First-principles data

* gas-phase reaction SiF(OMe)3 → SiF(OMe)2 + OMe: a collision-limit estimate on ωB97M-V//PBE0-D3(BJ) (remark: not checked against measurements) upper limit of log10 k∞ (k∞ in s⁻¹) at 200 °C -37.5, upper limit of log10 k∞ (k∞ in s⁻¹) at 300 °C -27.5, upper limit of log10 k∞ (k∞ in s⁻¹) at 400 °C -20.5